Simulation summary

| formula | space group | system | theory | distance from the B atom to its nearest neighbour, W (charge +1) [Å] | distance from the B atom to its nearest neighbour, W (charge -1) [Å] |
|---|---|---|---|---|---|
| 2H-Se2W | P6_3/mmc | B in an interstitial position | HSE06 | 1.99 | 2.12 |